First-principles data

[r2SCAN ΔSCF on r2SCAN+rVV10 geometries] a-SiO2 (4.1 OH/nm²), C atom (in C12H33HfN4; bonded to 3 H and N; C-N 1.44 Å; one of 3 alike) of reacted Hf(NEtMe)4 (turned into C12H33HfN4 (with H from the slab, on O)), coverage = 0.69/nm2 (remark: its lab check passed, but had no case like this; one small patch, and a learned potential made the glass; the surface is metastable, as it has a lower form; other products may be lower): core-level C 1s binding energy (from the vacuum level of the adsorbate-free surface, calibrated to one measured line) = 290.02 eV